Computed values

Calculations on CAN-type SiO2 at 480 K and 3 bar (10% SF6 in N2, emptied to 0.02 bar) with the DFT code (rVV10) yield a working capacity Δq of 0.390 mmol/g and a fraction released of 38.7 %.